DFT results

## the reaction cyclo[CH(O)CH2CHCHCHCH]* → cyclo[CCHCH2CH(O)CHCH]* + H* on Ru(10-15)
harmonic transition-state theory on r2SCAN+rVV10//rev-vdW-DF2 results
remark: the same calculation in rev-vdW-DF2 missed its lab check on barriers
log10(kf/s⁻¹) at 200 °C: 5.7
log10(kf/s⁻¹) at 300 °C: 7.1
log10(kf/s⁻¹) at 400 °C: 8.0
log₁₀(k_−1/s⁻¹), reverse step, per site with θ = 1 for each reacting adsorbate, T = 300 °C: 5.6

## the reaction CNH* → CN* + H* on Mo(110)
harmonic transition-state theory on RPBE//rev-vdW-DF2 results
log10(kf/s⁻¹) at 200 °C: 5.6
log10(kf/s⁻¹) at 300 °C: 6.9
log10(kf/s⁻¹) at 400 °C: 7.9
log₁₀(k_−1/s⁻¹), reverse step, per site with θ = 1 for each reacting adsorbate, T = 300 °C: -0.3

## splitting of CHCHCO* into co-products C2H2* and CO* on the (211) face of rhodium
harmonic transition-state theory on rev-vdW-DF2 results
remark: this method missed its lab check on barriers
log10(kf/s⁻¹) at 200 °C: 9.1
log10(kf/s⁻¹) at 300 °C: 9.8
log10(kf/s⁻¹) at 400 °C: 10.4
log₁₀(k_−1/s⁻¹), reverse step, per site with θ = 1 for each reacting adsorbate, T = 300 °C: -0.6

## the reaction MoO2Cl2* → MoO2Cl* + Cl* on Mo/Si-terminated tetragonal MoSi2(110)
harmonic transition-state theory on optB88-vdW//rev-vdW-DF2 results
remark: the same calculation in rev-vdW-DF2 missed its lab check on barriers; it probably has a faster way to split
log10(kf/s⁻¹) at 200 °C: 10.0
log10(kf/s⁻¹) at 300 °C: 10.5
log10(kf/s⁻¹) at 400 °C: 10.9
log₁₀(k_−1/s⁻¹), reverse step, per site with θ = 1 for each reacting adsorbate, T = 300 °C: 10.0
log₁₀ of the surface reaction probability per collision from the gas phase at 300 °C: 0.0